I-4 InPS4(100) covered by P-4m2 InGaSb2(001) [zincblende (100)] / r2SCAN+rVV10 / work of separation 0.49 J/m^2 / shortest interatomic distance across the interface 2.52 Å / interfacial dipole -1.28 eV
1L-arsenene in contact with CoSi2(110) / r2SCAN+rVV10 with HSE06 band edges (remark: the sheet didn't stay whole; this method failed a lab check: a barrier's change between two contacts, against spectra) / n-type barrier height 0.737 eV / p-type barrier height 1.368 eV
ScAg on InAs(110) / r2SCAN with HSE06 band edges (remark: this method failed its lab check) / n-type barrier height -0.51 eV / p-type barrier height 0.76 eV
amorphous Al0.9Ca0.1O1.45 on 4H-SiC / dielectric-dependent PBE0 (remark: a learned potential made the glass) / computed Eg of the dielectric 7.079 eV
Cm ScAl3N4(010) [wurtzite (11-20)]/Cmc21 Si2N2O(100) interface / r2SCAN+rVV10 with HSE06 band edges / valence-band offset (ScAl3N4 minus Si2N2O) 1.25 eV / conduction-band offset (ScAl3N4 minus Si2N2O) -0.36 eV
AlGaAs (68.75% Al)/InAlP (50% In) heterojunction, pseudomorphic on GaAs(001) / HSE06 + spin-orbit coupling / conduction-band offset (In0.5Al0.5P minus Al0.6875Ga0.3125As) -0.151 eV / valence-band offset (Al0.6875Ga0.3125As minus In0.5Al0.5P) 0.396 eV / computed bandgap of Al0.6875Ga0.3125As 1.954 eV / computed bandgap of In0.5Al0.5P 2.199 eV
La(111) on Mo-ended Mo2B(001) (CuAl2 structure) / r2SCAN+rVV10 / work of separation 3.14 J/m^2 / adhesion energy Wad (capped at twice the metal's surface energy) 1.70 J/m^2 / contact angle 0 degrees / equilibrium interface separation deq 2.44 Å
F-43m CdSe(110)/F-43m AlAs(100) interface / r2SCAN+rVV10 with HSE06 band edges / valence-band offset (CdSe minus AlAs) -0.36 eV / conduction-band offset (CdSe minus AlAs) -0.95 eV
crystalline Au3Cu on amorphous ZrO2 with 4.5 O/nm² between them / r²SCAN (remark: a learned potential made the glass) / work function Φ of the detached electrode 6.021 eV / work of separation with slabs frozen at the interface geometry 2.438 J/m^2
Fm-3m Ag(111) covered by Fddd TiSi2(010) / r2SCAN+rVV10 / work of separation 2.27 J/m^2 / shortest interatomic distance across the interface 2.49 Å / contact potential difference 0.10 eV
R-3m CdCN2(01-12) covered by P6/mmm TiB2(10-11) / r2SCAN+rVV10 / shortest interatomic distance across the interface 1.52 Å / interfacial dipole 0.80 eV
AlIn/ZrO2 stack / r²SCAN (remark: a learned potential made the glass) / work function Φ of the detached electrode 4.092 eV / work of separation with slabs frozen at the interface geometry 1.459 J/m^2
P63mc CdSe(10-10) covered by P42/mnm SnO2(110) / r2SCAN+rVV10 / work of separation 1.10 J/m^2 / shortest interatomic distance across the interface 2.18 Å / interfacial dipole 0.78 eV
P63/mmc AuSn(10-10) on I-42d ZnGeAs2(101) / r2SCAN+rVV10 with HSE06 band edges (remark: this method failed a lab check: a barrier's change between two metals on one substrate) / n-type barrier height 0.65 eV / p-type barrier height 0.37 eV
HgCdS (25% Hg)/CdS heterojunction, pseudomorphic on InP(001) / HSE06 + spin-orbit coupling / conduction-band offset (CdS minus Hg0.25Cd0.75S) 0.326 eV / valence-band offset (Hg0.25Cd0.75S minus CdS) 0.164 eV / computed bandgap of Hg0.25Cd0.75S 1.602 eV / computed bandgap of CdS 2.092 eV
Pm-3m CsHgF3(100) covered by P4/nmm ZrSiS(001) / r2SCAN+rVV10 (remark: this method failed a lab check: work of separation) / work of separation 1.23 J/m^2
Pm-3m YbIn(110) covered by C2/m Sr2Ru3O10(10-1) / r2SCAN+rVV10 / work of separation 5.01 J/m^2 / shortest interatomic distance across the interface 2.10 Å / contact potential difference 2.31 eV
Pnma NdScO3(001)/F-43m BAs(110) interface / r2SCAN+rVV10 with HSE06 band edges (remark: 4f levels left out) / valence-band offset (NdScO3 minus BAs) -3.85 eV / conduction-band offset (NdScO3 minus BAs) 0.52 eV
I-42m Zr3GeO8(101) covered by P-3m1 Ag2F(10-10) / r2SCAN+rVV10 / shortest interatomic distance across the interface 2.05 Å / interfacial dipole 0.46 eV
C2/c CaAl4O7(100) on P42/mnm MgF2(101) / r2SCAN+rVV10 with HSE06 band edges / valence-band offset (CaAl4O7 minus MgF2) 2.41 eV / conduction-band offset (CaAl4O7 minus MgF2) -1.34 eV
Nb2O5(111) covered by Pb(001) / r2SCAN+rVV10 (remark: this method failed a lab check: a work of adhesion's change between two substrates) / work of separation 0.42 J/m^2 / adhesion energy Wad (capped at twice the metal's surface energy) 0.42 J/m^2 / contact angle 95 degrees
β-(Al0.375Ga0.625)2O3/β-Al1.5In0.25Ga0.25O3 heterojunction, pseudomorphic on β-Ga2O3(010) / a dielectric-dependent hybrid + spin-orbit coupling (remark: this method failed a lab check: barrier for holes) / valence-band offset (β-(Al0.375Ga0.625)2O3 minus β-Al1.5In0.25Ga0.25O3) 0.197 eV
BaWO4(001) covered by Ir(001) / r2SCAN+rVV10 / equilibrium interface separation deq 2.06 Å
P63/m Si3N4(11-20) on I41/a BaMoO4(101) / r2SCAN+rVV10 with HSE06 band edges / valence-band offset (Si3N4 minus BaMoO4) 2.50 eV / conduction-band offset (Si3N4 minus BaMoO4) 2.77 eV
tin substituted for germanium or silicon at the interface of Ge grown on Si(001), 2D concentration of 1.69×10¹⁴ atoms per cm² / r²SCAN / energy on the substitutional site in the interior of Ge relative to the main interface site 0.01 eV
Pt2Si(001)/Si(001) interface with C substituted for Si, 2D concentration of 0.84×10¹⁴ atoms per cm² / r²SCAN (remark: another sort of site lies lower; an idealized interface; this method failed its lab check) / change in the conduction-band Schottky barrier with dopant segregation (doped − undoped) 0.02 eV
F-43m ZrCoBi(110) on Fd-3m La2Hf2O7(110) / r2SCAN+rVV10 / work of separation 1.00 J/m^2 / shortest interatomic distance across the interface 2.03 Å / interfacial dipole 1.29 eV
In_Ga at the Pt(311)/GaN(10-10) interface, 2D concentration of 2.02×10¹⁴ atoms per cm² / HSE06 (remark: an idealized interface; the same calculation in r2SCAN failed its lab check on Si and Ge) / energy difference ΔE (Ga site in the bulk-like region of GaN minus main interfacial site) 0.79 eV / site energy for Ga-site substitution in the third atomic plane of GaN (referenced to the main interfacial site) 0.66 eV / ΔE vs. main interface site (Ga site, GaN atomic layer 1) -0.02 eV
CdF2(110) covered by Rh(111) / r2SCAN+rVV10 / equilibrium interface separation deq 2.26 Å
α-FeSi2 contact on In2AsP(001) / r²SCAN / interface energy E_int 1.63 J/m^2
Ti0.8La0.2O1.38N0.35/4H-SiC / r2SCAN with hybrid band edges (remark: a learned potential made the glass) / valence-band offset (4H-SiC minus Ti0.8La0.2O1.38N0.35) 1.20 eV
P4/nmm LaCuOS(001) on Pnma SrHfO3(010) / r2SCAN+rVV10 / work of separation 1.66 J/m^2 / shortest interatomic distance across the interface 1.93 Å / interfacial dipole 2.24 eV